At the AK13 level, CsCd4P3 (P4/mmm) shows an electron effective mass of 0.30 m_e.